Calculated properties

According to GGA-PBEsol, orthorhombic BAl3As4 (space group #38) (+1.5% equibiaxial strain in (100)) has an E(ε) − E(0) of 5.052 meV atom⁻¹ and a mean in-plane stress σ_∥ (positive = tensile) of 2.601 GPa.